Simulation summary

a mean-field microkinetic model on RPBE//rev-vdW-DF2 (worse than guessing on published processes) run on thermal ALD Mo2N from MoCl4 + (CH3)2NNH2 (in that order) on Mo/N-terminated β-Mo2N(001), doses: 10 Pa for 2 s then 100 Pa for 10 s, with 5 s purges (remark: this model missed its lab check; the model lacks some of a nitride's states, so a lack of growth may be false; no growth of Mo2N, with solid MoCl2 favoured; that may be false, as this functional puts deposition too far uphill) finished: net Mo GPC at 300 °C = 0.00 atoms/nm², net N GPC at 300 °C = 0.00 atoms/nm²